DFT results

## CuAg2RbSe2 [Pnnm]
r2SCAN+rVV10 results
electron DOS effective mass: 3.1 m_e
CB effective density of states at room temperature: 1.4e+20 per cm³
gap to the next-higher conduction band: 0.00 eV
hole effective mass m_h*: 0.71 m_e
effective hole mass for density of states calculations: 1.3 m_e
effective valence band density of states (300 K): 3.8e+19 per cm³

## ordered LiHf0.5Zr0.5ON [P4/mmm]
r2SCAN+SOC results
valence-band spin splitting: 0.00 meV
valence-band spin-splitting strength α_v: 0.00 eV Å
spin-splitting energy ΔE (CB): 0.00 meV
conduction band spin splitting parameter α_c: 0.00 eV Å

## BiGa2Pd8 [C2/m]
DFT (r2SCAN) results
abs. cross section per particle volume (small sphere in water, 400–700 nm): 20 μm²/μm³
abs. cross section per particle volume (small sphere in water, 700–1350 nm): 5.1 μm²/μm³

## SrPdAuGa2 [I-4m2]
DFT (r2SCAN) results
n(Ga 4p) per atom summed over filled states: 2.4
occupied Ga 4p band center relative to the Fermi level: -2.85 eV

## CrK2Cl3F [Immm]
hybrid DFT (HSE06) results
calculated band gap E_g: 2.64 eV

## Co4MnTi3 [R-3m]
DFT (r2SCAN) results
slope of ln(magnetic moment) vs. ln(volume): 1.23
bulk modulus: 164 GPa

## Os2FrO6 [Fd-3m]
DFT (r2SCAN) results
distance between the nearest osmium and oxygen atoms: 1.91 Å
distance between the nearest francium and oxygen atoms: 3.17 Å

## Cu2MgLa2 [P4/mbm]
DFT (r2SCAN) results
reflectivity at 450 nm: 45 %
reflectivity at 550 nm: 51 %
reflectivity at 633 nm: 60 %
reflectivity at 650 nm: 63 %